Computed values

We ran r²SCAN+rVV10 on monoclinic CH₉Cl₂N₅ (P2₁/c) and found that its effective mass of electrons is 5.10 mₑ.
When monoclinic AlTeS₃ (P2₁/c) is calculated with r²SCAN+rVV10, the bulk modulus is 22 GPa.
When monoclinic SrAgScSe₃ (C2/m) is calculated with r²SCAN shifted to the HSE06 gap, the calculated E_onset − Eg is 0.90 eV, the absorption threshold for vertical transitions at α = 10 μm⁻¹ is 2.64 eV, the α_dir(589 nm) is 1.2 per μm and the ideal solar conversion efficiency of a 0.5 micron thick PV cell without phonon-assisted absorption is 13.5 %.
When Fr2TeS2 (Cmc21) is calculated with r²SCAN+rVV10 shifted to the HSE06 gap, the index of refraction along a at a wavelength of 589 nm is 2.70, the index of refraction along b at a wavelength of 589 nm is 2.12 and the refractive index along the c axis at 589 nm is 2.61.
We ran r²SCAN+U on Li4PuO4 (C2/m) and found that its mean atoms-in-molecules (AIM) charge on Li is 0.89 e, its mean atoms-in-molecules (AIM) charge on Pu is 2.25 e and its mean atoms-in-molecules (AIM) charge on O is -1.46 e.
We ran r²SCAN + SOC on Zr2VSi2 (P4/mbm) and found that its V orbital magnetic moment (spin quantization axis along c) is -0.025 μ_B and its m_orb(V) for M ∥ [1 1̄ 0] is -0.029 μ_B.
We ran r²SCAN+U on monoclinic K₃Ra₂UO₆ (C2/m) and found that its magnetisation μ0M is 0.048 T.
When monoclinic CuZn₂F₆ (P2₁/c) is calculated with DFT (r2SCAN), the density of states effective mass for electrons is 21 mₑ, the effective conduction band density of states (300 K) is 2.5e+21 per cm³, the energy separation to the next conduction band of the same spin is 0.00 eV, the exchange splitting between the conduction band minima of the two spin channels is 1.83 eV, the hole DOS mass mdh is 26 mₑ and the effective density of states in the valence band at 300 K is 3.4e+21 per cm³.
We ran r²SCAN+rVV10 on orthorhombic La₃AuN (Ima2) and found that its absorptive part of the interband relative permittivity at 0.5 eV is 42, its absorptive part of the interband relative permittivity at 0.75 eV is 33, its absorptive part of the interband relative permittivity at 1 eV is 28, its absorptive part of the interband relative permittivity at 1.25 eV is 21, its absorptive part of the interband relative permittivity at 1.5 eV is 17 and its absorptive part of the interband relative permittivity at 2 eV is 15.
When MgAg2Al (Fm-3m) is calculated with DFT (r2SCAN), the shear modulus G is 38.8 GPa, the elastic modulus is 102 GPa, the Poisson ratio (ν) is 0.31, the crystal density is 6.58 g/cc, the bulk modulus is 91.9 GPa and the universal anisotropic index is 2.8.
When rhombohedral K₄MgF₆ (R3̄c) is calculated with DFT (r2SCAN), the in-plane electron effective mass m*ab is 0.60 mₑ and the c-axis electron effective mass is 0.61 mₑ.
When trigonal CsTaTeO₆ (P312) is calculated with DFT (r2SCAN), the energy spacing of the two uppermost valence bands is 0.26 eV.
We ran r²SCAN+rVV10 on AuSn2SeS3 (R-3m) and found that its calculated minimum direct band gap is 0.77 eV and its bandgap calculated with spin–orbit coupling (SOC) is 0.07 eV.
We ran DFT (r2SCAN) on triclinic Na₆GaP₃ (P1̄) and found that its mean atoms-in-molecules (AIM) charge on Na is 0.80 e, its mean atoms-in-molecules (AIM) charge on Ga is 0.58 e and its mean atoms-in-molecules (AIM) charge on P is -1.80 e.
We ran hybrid DFT (HSE06) on hexagonal GdCuPb (P6₃/mmc) and found that its calculated Eg is 0.00 eV.
We ran DFT (r2SCAN) on tetragonal Ti₂TaP₂ (P4/mbm) and found that its absorptive part of the interband relative permittivity at 3 eV is 13 and its absorptive part of the interband relative permittivity at 5 eV is 9.8.